Computed values

formula, functional, remark, common logarithm of the desorption rate coefficient k_des in s⁻¹ at 200 °C, common logarithm of the desorption rate coefficient k_des in s⁻¹ at 300 °C, common logarithm of the desorption rate coefficient k_des in s⁻¹ at 400 °C
AlCpCl2 adsorbed on Al/Cu-terminated η2-CuAl(001) (axes b < c < a), detailed balance with unit sticking on optB88-vdW//rev-vdW-DF2, the same calculation in rev-vdW-DF2 missed its lab check on binding energies, -7.5, -3.2, -0.2
RuO₃ adsorbed on the Al/Ru termination of RuAl(110), detailed balance with unit sticking on RPBE//rev-vdW-DF2, "the same calculation in rev-vdW-DF2 missed its lab check on binding energies; some starts fell apart, so it may be short-lived", -22.9, -15.8, -10.8